First-principles data

SiGe (#44), germanium-site sulfur (S_Ge), 1 in 16; DFT-PBE; theoretical maximum gap around the Fermi energy 0.205 eV; theoretical gap between the highest occupied and lowest unoccupied levels 0.205 eV [measured: Si0.5Ge0.5 (alloy, amorphous): optical gap = 1.43 eV (film, hydrogenated a-Si,Ge:H, about 50 at.% Ge, magnetron sputtered, Tauc plot)]
Cu₄NH (#111), under +1.2% of biaxial strain in the (001) plane; HSEsol; theoretical maximum gap around the Fermi energy 0.591 eV; theoretical gap between the highest occupied and lowest unoccupied levels 0.591 eV